Simulation summary

With SevenNet-l3i5 (machine-learned potential), we obtain for a neutral O interstitial in Ba4Cu3O6Se (space group Im-3m) (28-atom cell, from the pure elements) a defect formation enthalpy ΔH_f of -0.56 eV.

With vdW-DF, we obtain for a neutral native Se interstitial in trigonal WVS₃Se (space group P3m1) (36-atom cell, from the pure elements) (remark: doubtful: it includes the strain energy of another functional's geometry) a defect formation enthalpy ΔH_f of 3.19 eV.

With MACE-MPA-0 (machine-learned potential), we obtain for a neutral In vacancy in cubic NaIn₃ (space group Pm-3m) (32-atom cell, In-rich) a defect formation enthalpy ΔH_f of 0.45 eV.

With HSE06, we obtain for a neutral Ge antisite on the Ir site (site 1 of 3) in tetragonal Sr₂Ir₄InGe₃ (space group P-4m2) (30-atom cell, from the pure elements) (remark: doubtful: it includes the strain energy of another functional's geometry) a defect formation enthalpy ΔH_f of 2.09 eV.